Simulation summary

IrSi (Pnma), Fe interstitial migration, c > a > b by PBEsol on r²SCAN geometries (remark: not checked against measurements) → migration barrier (along [010]) 2.20 eV, migration barrier (within the (100) plane) 2.41 eV, migration barrier (in all three dimensions) 2.45 eV, solution energy at the highest saddle (against bulk Fe) 3.39 eV
lithium and scandium co-doped ZnO, rocksalt phase, at 8.33% and 8.33% of the cation sites, respectively, zero pressure, one Zn₄₀Li₄Sc₄O₄₈ SQS by DFT (PBEsol) (remark: the same calculation in HSE06 missed its lab check) → calculated band gap (counting any defect levels) 1.4 eV
alpha-Al₂O₃, C–La complex (C_Al–La_Al), charge -2, spin 1/2, about C1 symmetry, nucleus: La with 10 O at 2.13 to 3.09 Å and 1 C at 2.78 Å, part of the defect, 2.78 Å from the atom with the most spin by DD-PBE0 on HSE06 geometries (remark: the isotropic part lacks core polarization) → isotropic ¹³⁹La hyperfine coupling a -9.44 MHz, axial ¹³⁹La hyperfine coupling b (A∥ = a + 2b) 1.87 MHz
NH₂- and NH-covered beta-phase Si₃N₄(0001) (6.0 and 6.0 per nm², respectively), C atom (in C2H10N3Si; bonded to 3 H and N; one of 2 alike) of the adsorbed product of the step N-SiH(NMe2)2* + N2H4 → N-SiH(NMe2)(NHNH2)* + HNMe2 (earlier: SiH(NMe2)3 binds at N-H and loses NMe2 as HNMe2), surface coverage 0.67 nm⁻² by HSE06 ΔSCF on r²SCAN+rVV10 geometries (remark: its lab check passed, but had no case like this; the product may have lower forms) → core-level C 1s binding energy (from the vacuum level of the adsorbate-free surface, calibrated to one measured line) 289.97 eV
dangling bond on a Si atom bonded to three N, with F added, near the interface of Si₃N₄ on the polar orientations of Al₀.₂₅Ga₀.₇₅N, 1.0 Å inside the a-Si₃N₄ layer, measured from interface 2 with the N-face (0001̄) of Al₀.₂₅Ga₀.₇₅N by DFT (r2SCAN) (remark: one site in one model; the site was built around H, so may be tight; a lower structure may be missing; not checked against measurements) → binding energy (positive if bound) relative to interstitial F 4.7 Å into the amorphous Si3N4 (Fermi level at mid-gap of Al0.25Ga0.75N) 2.41 eV, binding energy (positive if bound) relative to interstitial F 4.7 Å into the amorphous Si3N4 (Fermi level at the CBM of Al0.25Ga0.75N) 2.05 eV
decomposition Mo((CH₃)₃CN)2(N(CH₃)₂)2(a) → Mo(CH₃C(CH₂)(CH₃)N)((CH₃)₃CN)(N(CH₃)₂)2(a) + H(a) on pre-covered Mo(110), 4.6 CO nm⁻², slab cell with a surface area of 1.75 nm² by r²SCAN+rVV10//rev-vdW-DF2 (remark: the same calculation in rev-vdW-DF2 missed its lab check on clean surfaces' barriers; any barrier to entering the layer is left out) → energy of the transition state relative to the gas-phase reactant -4.39 eV
amorphous InGaO_x (In/Ga = 1/1), O atom (of a hydroxyl; neighbours Ga at 1.87 Å (which has 4 O), Ga at 1.88 Å (4 O); H at 1.014 Å; 1.01 Å from the defect) at interstitial H (charge +1; as a hydroxyl; nearest metals Ga at 2.3 Å, Ga at 2.4 Å, Ga at 2.7 Å, Ga at 2.8 Å and In at 2.9 Å) by DFT (r2SCAN) (remark: not checked against measurements; a learned potential made the glass; without the cell's charged background, about 0.2 eV higher per unit of positive charge; with the core hole its sign may differ) → initial-state O 1s binding-energy shift (relative to its element's mean in the defect-free film) 1.25 eV, initial-state O 1s binding-energy shift (relative to the same atom without the defect) 1.94 eV
Pca2₁ ZrO₂ with La on 9.38% and V on 9.38% of the cation sites, zero pressure, one Zr₂₆La₃V₃O₆₄ SQS by DFT (PBEsol) (remark: not checked against measurements; the polar phase is strongly distorted; uncertain, as one strain is very soft) → Hill bulk modulus 137 GPa, Hill shear modulus 60 GPa
C diffusion along the Σ5 (210)[001] symmetric tilt grain boundary in fcc Au by RPBE (remark: the same calculation in r2SCAN missed its lab check) → energy of the substitutional C above the most stable state of C there 0.03 eV, energy of the interstitial C above the most stable state of C there 0.00 eV
thermal ALD of CuAl2 on Al-terminated θ-CuAl2(001) from Cu(P(CH3)3)Cp, then Al(C2H5)3, doses: 10 Pa for 2 s then 100 Pa for 10 s, with 5 s purges by a mean-field microkinetic model on rev-vdW-DF2 (worse than guessing on published processes) (remark: this model missed its lab check; the precursor already loosens a ligand as it lands; the model has no sink for the precursor's carbon, so any that stays limits growth; saturation is unsure, as dense layers rebuild the surface; growth, off the film's composition, with solid C favoured; the co-reactant alone keeps depositing its own metal; not yet steady) → net Al growth per cycle (300 °C) 1.0 atoms/nm², net Cu growth per cycle (300 °C) 1.9 atoms/nm²
rutile SnO₂, N at the O position (N_O), spin-polarized, total moment 2 μB at charge state +1 and 1 μB at charge state 0 by DD-r²SCAN (remark: one charge is never the lowest (negative U)) → mass-weighted displacement ΔQ between the charge states (+1/0) 3.19 amu^½ Å, largest displacement of an atom between the charge states (+1/0) 0.21 Å
gas-phase reaction CH3CH2N(CH3)CH3 → N(CH3)2 + C2H5 by ωB97M(2)//PBE0-D3(BJ) → reaction enthalpy at 298 K 333.0 kJ/mol
surface reaction MoF₆_ad → MoF₅_ad + F_ad on Si-terminated Mo₃Si(110) in the presence of 7.4 coadsorbed Cl per nm², slab cell with a surface area of 1.35 nm² by r²SCAN+rVV10//rev-vdW-DF2 (remark: the same calculation in rev-vdW-DF2 missed its lab check on clean surfaces' barriers; the layer rearranges into a higher form than its reference, and a lower one may exist; any barrier to entering the layer is left out) → energy of the transition state relative to the gas-phase reactant -1.23 eV
HCHO adsorbate on Ni₂Al₃(101̄1), Al-terminated by RPBE//rev-vdW-DF2 (remark: the same calculation in rev-vdW-DF2 missed its lab check on binding energies) → harmonic free energy of adsorption at 10 Pa (200 °C) -0.69 eV, harmonic free energy of adsorption at 10 Pa (300 °C) -0.43 eV, harmonic free energy of adsorption at 10 Pa (400 °C) -0.17 eV
Ni₂Si (Pnma), La at the Si position (La_Si) by optB86b-vdW on r²SCAN geometries (remark: not checked against measurements) → solution energy (against bulk La and bulk Si) 3.13 eV
O vacancy holding two H in amorphous In-Ga-Zn oxide (In:Ga:Zn = 10:1:1), mean across sites by HSE06 + transition-state theory with r²SCAN prefactors (remark: a learned potential made the glass; not checked against measurements; in r2SCAN it would probably ionise first at some sites; a larger cell would probably lower r2SCAN's barrier at most sites) → log10 of the lowest-barrier hop's rate per second (charge 0, from two H on metals to one H on metal and a hydroxyl, at 100 °C) -4.8, log10 of the lowest-barrier hop's rate per second (charge 0, from two H on metals to one H on metal and a hydroxyl, at 250 °C) 0.4
YAG (Y3Al5O12) (Ia-3d), Au on Y's site by hybrid DFT (HSE06) → distance from the Au atom to its nearest neighbour, O (charge +2) 2.06 Å, displacement of the Au atom from the lattice site (charge +2) 0.13 Å, distance from the Au atom to its nearest neighbour, O (charge +1) 2.07 Å, displacement of the Au atom from the lattice site (charge +1) 0.02 Å, distance from the Au atom to its nearest neighbour, O (charge 0) 2.09 Å, displacement of the Au atom from the lattice site (charge 0) 0.00 Å
trisilylamine adsorbed on fluorinated anatase TiO2(101), with 5.2 terminal F and 5.2 bridging F per nm², coverage 0.86 per nm², reacted: split into Si3NH7F (with F from the surface, on F) and H2 (unbound), 2 Si-H bonds opened and 1 H-H bond formed by RPBE-D3//r²SCAN+rVV10 (remark: not checked against measurements; electrons probably enter the slab's conduction band, so it's sensitive to the cell and method; other products may be lower) → reactive adsorption energy from the gas (negative if exothermic) -1.39 eV
wurtzite CdSe (P63mc) with In on 6.25% of the Cd sites (1.1×10²¹ cm⁻³), periodic array of neutral dopants, at the undoped r2SCAN+rVV10 lattice, no spin-orbit coupling by HSE06 on r²SCAN geometries (remark: this method missed its lab check) → calculated change in the band gap on doping (between the host-like band edges) -0.290 eV
H_i near the SiO₂/Si₀.₇₅Ge₀.₂₅(110) interface, Si₀.₇₅Ge₀.₂₅ strained to Si, d = 0.3 Å from interface 1 into Si₀.₇₅Ge₀.₂₅, q = +1: 2 Si neighbours, q = -1: 1 Si neighbours by hybrid DFT (HSE06) (remark: one site in one model) → net spin moment (charge state -1) 0.00 μB, length of the H atom's shortest bond, to Si (charge state -1) 1.547 Å, intrinsic atomic orbital (IAO) charge of the H atom (charge state -1) -0.21 e
amorphous indium gallium zinc oxide with an atomic ratio of In:Ga:Zn = 2:3:1, In atom (bonded to 6 O; to 5 O without the defect; 3.80 Å from the defect) at an O vacancy (charge +2; the missing O was bonded to 1 In, 1 Ga and 1 Zn; nearest metals Zn at 1.7 Å, Ga at 1.9 Å, In at 2.3 Å, Ga at 3.5 Å and Ga at 3.8 Å) by HSE06 on r²SCAN geometries (remark: such values missed their lab check, which had only other elements; a learned potential made the glass) → quadrupole coupling C_Q of ¹¹⁵In -154 MHz
gaseous CoI(CO)3, name: tricarbonyliodocobalt by binary-encounter-Bethe (BEB) theory on G0W0 levels//ωB97X-D3(BJ) (remark: not checked against measurements; a ground state's spin is unsure) → total electron-impact ionization cross section at 70 eV 17.3 Å², total electron-impact ionization cross section at 100 eV 17.3 Å², total electron-impact ionization cross section at 200 eV 14.7 Å², total electron-impact ionization cross section at 500 eV 9.21 Å², total electron-impact ionization cross section at 1000 eV 5.77 Å²
4H-SiC (P63mc), interstitial Ta, 4H polytype, charge +2, spin 1/2, about Cs symmetry, nucleus: C with 4 Si at 1.86 to 2.06 Å and 1 Ta at 2.19 Å, 2.19 Å from the atom with the most spin, mean of 2 alike by hybrid DFT (HSE06) → isotropic ¹³C hyperfine coupling a 0.54 MHz, axial ¹³C hyperfine coupling b (A∥ = a + 2b) 5.30 MHz, net spin on the atom (in its Voronoi cell) 0.060 electrons, net s spin on the atom (in its PAW sphere) 0.001 electrons, net p spin on the atom (in its PAW sphere) 0.026 electrons
VN (Fm-3m), in tension along [111], other stresses relaxed by DFT (r2SCAN) (remark: in r2SCAN the structure is unstable, or nearly so, even before it's strained) → Young's modulus (at small strain) 389 GPa